First-principles data

We ran r²SCAN+SOC on ZrTa<sub>5</sub>Mo<sub>6</sub> (space group C2/m, monoclinic) and found that its density of states N(E) averaged over approximately E<sub>F</sub> ± 0.4 eV is 0.899 states/eV per atom.
When the (11-20) surface of Cs2KI3 (space group P-3m1) (7.9 Å film) is calculated with r²SCAN, the valence band maximum below the vacuum level is 5.27 eV.
We ran r²SCAN+rVV10 on Bi substituting for Hf in HfZrO4 (space group I41md) (1 in 4) and found that its total spin magnetic moment of the cell is 1 μ_B and its highest spin moment of any atom is 0.158 μ_B.
When a film with its surfaces parallel to the (010) planes of Al<sub>2</sub>BAs<sub>3</sub> (roughly 11 angstroms thick, using the ordered phase's crystallographic axes) is calculated with PBEsol+D3, the valence band maximum below the vacuum level is 4.63 eV.
When Sn substituting for Mn in L12 Mn3Ge (space group Pm-3m) (1 in 24) is calculated with r²SCAN (remark: doubtful), the total spin magnetic moment of the cell is 73.01 μ_B.
We ran HSE12s on Ti<sub>8</sub>V<sub>4</sub>PdAu<sub>3</sub> (space group Cm, monoclinic) (remark: doubtful: it includes the strain energy of another functional's geometry) and found that its E<sub>mix</sub> (ref. Ti<sub>2</sub>VAu and Ti<sub>2</sub>VPd, both Ama2) is -2.708 meV/atom.
We ran HSE on a neutral copper interstitial in YSc<sub>2</sub>AlO<sub>6</sub> (space group R3, rhombohedral) (40-atom simulation cell) and found that its calculated largest energy gap near the Fermi level is 2.864 eV, its calculated energy of the lowest unoccupied state relative to the highest occupied state is 1.355 eV, its total spin magnetic moment of the cell is 1 μ_B and its highest spin moment of any atom is 0.247 μ_B.
When YSO(110) surface (space group Cmce, orthorhombic) (10.2 Å thick film) is calculated with LDA (remark: doubtful: it includes the strain energy of another functional's geometry), the surface energy γ is 1.31 J m-2.
When cobalt replacing lithium in K<sub>2</sub>LiSb (space group Cmcm, orthorhombic) (sublattice concentration 1/8) is calculated with HSE, the calculated largest energy gap near the Fermi level is 1.437 eV, the calculated energy of the lowest unoccupied state relative to the highest occupied state is 1.437 eV, the total spin magnetic moment of the cell is 2 μ_B and the highest spin moment of any atom is 2.025 μ_B.
When a neutral Al vacancy (12-fold site) in Mo3Co2PtAl2 (space group Pm) (32-atom cell) is calculated with HSE, the density of states N(E) averaged over approximately E<sub>F</sub> ± 0.4 eV is 0.393 states/eV per atom, the DOS spin polarization near E<sub>F</sub> is 3.82 %, the total spin magnetic moment of the cell is 16.64 μ_B and the highest spin moment of any atom is 2.157 μ_B.
We ran HSE on YMnNiGe<sub>2</sub> (space group I-4m2, tetragonal) and found that its density of states N(E) averaged over approximately E<sub>F</sub> ± 0.2 eV is 0.208 states/eV per atom, its DOS spin polarization near E<sub>F</sub> is 15.49 % and its highest spin moment of any atom is 3.991 μ_B.
We ran GGA-PBEsol on chlorine replacing sulfur (next to 1 Bi and 2 In) in Bi<sub>2</sub>InS<sub>4</sub>I (space group C2/m, monoclinic) (sublattice concentration 1/24) and found that its ΔE<sub>sub</sub> is 0.06 eV.
We ran r²SCAN+rVV10 on a neutral silver monovacancy in AgCu<sub>2</sub>Cl<sub>4</sub> (space group P-42m, tetragonal) (28-atom simulation cell) and found that its density of states N(E) averaged over approximately E<sub>F</sub> ± 0.4 eV is 0.676 states/eV per atom, its DOS spin polarization near E<sub>F</sub> is -62.53 %, its total spin magnetic moment of the cell is 4.986 μ_B and its highest spin moment of any atom is 0.404 μ_B.
We ran PET-MAD-S 1.6 (machine-learned potential) on BaScAuTe<sub>3</sub> (space group P2<sub>1</sub>/m, monoclinic) and found that its ΔE<sub>f</sub> is -1.35 eV per atom.
When Lu4C3 (space group I-43d) is calculated with r²SCAN, the K<sub>0</sub> is 100 GPa.
We ran r²SCAN+rVV10 on a neutral iodine monovacancy in CrI<sub>3</sub> (space group P-31m, trigonal) (24-atom simulation cell) and found that its total spin magnetic moment of the cell is 19 μ_B and its highest spin moment of any atom is 3.493 μ_B.